Computed values

Calculations on Cr3MnNa3Se8 (space group R-3m) with HSE06 yield a computed direct gap E_g^dir of 0.76 eV.

Calculations on SnTeSe3 (space group P6_3mc) with HSE06 yield a computed direct gap E_g^dir of 0.05 eV, a computed band gap with SOC of 0.07 eV and a computed minimum direct band gap with spin-orbit coupling of 0.10 eV.

Calculations on inverse perovskite Sr3GeO (space group Pnma) with GW (G0W0 from r2SCAN) yield a computed direct gap E_g^dir of 0.99 eV, a QP weight at the VBM of 0.74, a quasi-particle pole strength at the conduction band bottom of 0.75, a computed band gap with SOC of 0.96 eV and a computed minimum direct band gap with spin-orbit coupling of 0.96 eV.

With HSE06, we obtain for Cr2Ti7O17 (space group P-1) a computed direct gap E_g^dir of 2.84 eV.

With HSE06, we obtain for ULaKS4 (space group Imma) a computed direct gap E_g^dir of 2.56 eV.

With HSE06, we obtain for YInB2O6 (space group R-3) a computed direct gap E_g^dir of 6.28 eV and a computed band gap with SOC of 5.83 eV.

With HSE06, we obtain for C2H8Br3CuNO (space group P-1) a computed direct gap E_g^dir of 2.25 eV.

Calculations on AgCs3F7 (space group P4/mbm) with HSE06 yield a computed direct gap E_g^dir of 1.09 eV.